Calculated properties

Within r2SCAN with HSE06 band edges, an Al atom occupying a Zn lattice site in brannerite-type zinc metavanadate (C2/m) (in the growth that favours it most) (remark: further charges may be stable) is found to have a formation energy at the VBM for charge state +1 of -2.09 eV.
Within r2SCAN with HSE06 band edges, antisite Hg on the Ge sublattice in Ag2HgGeS4 (Pc) (in the growth that favours it most) is found to have a formation energy at the VBM for charge state +2 of 2.05 eV, a formation energy at the VBM for charge state +1 of 1.72 eV, a formation energy at the VBM for charge state 0 of 1.64 eV, a formation energy at the VBM for charge state -1 of 2.95 eV and a formation energy at the VBM for charge state -2 of 3.47 eV.
Within r2SCAN with HSE06 band edges, Ta vacancy in LiTa3O8 (C2/c) (site 8f at 0.24 0.09 0.75, in the growth that favours it most) is found to have a formation energy at the VBM for charge state +3 of 3.12 eV, a formation energy at the VBM for charge state +2 of 3.98 eV, a formation energy at the VBM for charge state 0 of 6.47 eV, a formation energy at the VBM for charge state -1 of 8.51 eV, a formation energy at the VBM for charge state -2 of 10.76 eV and a formation energy at the VBM for charge state -3 of 13.29 eV.
A Se monovacancy in Ag2HgSnTeSe3 (Cm) (site 2a at 0.84 0 0.72, in the growth that favours it most) was studied in r2SCAN+rVV10 with HSE06 band edges (remark: further charges may be stable), where its formation energy at the VBM for charge state 0 equals 1.19 eV.